Simulation summary

PBEsol gives the Sr₂Pd₄As₃(100) surface (I4̄m2) (film thickness 4.3 Å) a surface energy of 1.10 J/m^2.
HSE06 gives the orthorhombic Np(001) surface (film thickness 3.5 Å) (remark: doubtful: it includes the strain energy of another functional's geometry) a surface energy of 2.14 J/m^2.
r2SCAN+SOC predicts that the Zr₂S(112̄0) surface (P3̄m1) (film thickness 10.6 Å) has a surface energy of 1.76 J/m^2.
PET-OMAD-S (machine-learned potential) predicts that the Mo₂C(101̄0) surface (P3̄1m) (film thickness 13.5 Å) has a surface energy of 3.33 J/m^2.
N12 predicts that the (100) surface of Rb2AsOF5 (I4mm) (11.8 Å film) (remark: doubtful: it includes the strain energy of another functional's geometry) has a surface energy of 0.11 J/m^2.
SevenNet-l3i5 (machine-learned potential) gives the Sr₂Rh(111) surface (Fm3̄m) (film thickness 8.3 Å) a surface energy of 0.19 J/m^2.
r2SCAN+SOC predicts that the MoAlN₂(112̄0) surface (P3m1) (film thickness 7.5 Å) (remark: doubtful: it includes the strain energy of another functional's geometry) has a surface energy of 1.24 J/m^2.
mBEEF gives the VCr(010) surface (Cmmm) (film thickness 4.1 Å) a surface energy of 2.95 J/m^2.
vdW-DF-C09 predicts that the HgZnTe₂(100) surface (Pna2₁) (film thickness 3.8 Å) (remark: doubtful: it includes the strain energy of another functional's geometry) has a surface energy of 0.35 J/m^2.
MACE-MPA-0 (machine-learned potential) predicts that the (001) surface of HfGaAl (P4/nmm) (14.0 Å film) has a surface energy of 1.46 J/m^2.
WC gives the (010) surface of Rb2MgZn2Se4 (C2/m) (8.0 Å film) (remark: doubtful: it includes the strain energy of another functional's geometry) a surface energy of 0.56 J/m^2.
r2SCAN+D3(BJ)+SOC predicts that the PtPd₃(112̄0) surface (P6̄m2) (film thickness 6.8 Å) (remark: doubtful: it includes the strain energy of another functional's geometry) has a surface energy of 2.31 J/m^2.
r2SCAN+D3(BJ)-ATM gives the thenardite-type Cd₂SiO₄(001) surface (film thickness 14.8 Å) (remark: doubtful: it includes the strain energy of another functional's geometry) a surface energy of 1.11 J/m^2.
PBEsol gives the La₂PdGa₁₀(101) surface (I4/mmm) (film thickness 8.6 Å) a surface energy of 0.99 J/m^2.
PET-OMat-S (machine-learned potential) predicts that the Sc₂SeS(112̄0) surface (R3m) (film thickness 9.1 Å) has a surface energy of 1.00 J/m^2.
SCAN+rVV10 predicts that the Pb₃CdS₂Se₂(112̄0) surface (R3̄m) (film thickness 8.3 Å) (remark: doubtful: it includes the strain energy of another functional's geometry) has a surface energy of 0.39 J/m^2.
r2SCAN predicts that the Fe₇Co₂(101̄0) surface (P3̄m1) (film thickness 6.9 Å) has a surface energy of 2.81 J/m^2.
r2SCAN predicts that the URuGa(101̄0) surface (P6̄2m) (film thickness 5.8 Å) has a surface energy of 1.60 J/m^2.
PET-OMAD-S (machine-learned potential) predicts that the W₅Mo₄(100) surface (C2/m) (film thickness 18.9 Å) has a surface energy of 4.05 J/m^2.
HISS predicts that the Ag₂ZnF₅(010) surface (Cmcm) (film thickness 10.8 Å) (remark: doubtful: it includes the strain energy of another functional's geometry) has a surface energy of 0.18 J/m^2.
HISS predicts that the Fe₂PdAl₂B₂(100) surface (Cmmm) (film thickness 5.8 Å) (remark: doubtful: it includes the strain energy of another functional's geometry) has a surface energy of 2.35 J/m^2.
PBEsol gives the Sc₂ZnAl₂(100) surface (P4/mbm) (film thickness 6.5 Å) a surface energy of 1.57 J/m^2.
MS-PBEl predicts that the Y₃RuGa₃Ge₂(101̄0) surface (P6̄2m) (film thickness 17.9 Å) (remark: doubtful: it includes the strain energy of another functional's geometry) has a surface energy of 1.23 J/m^2.
PET-OMAD-S (machine-learned potential) predicts that the (11-20) surface of Ta2TiSiC4 (P3m1) (4.9 Å film) has a surface energy of 2.13 J/m^2.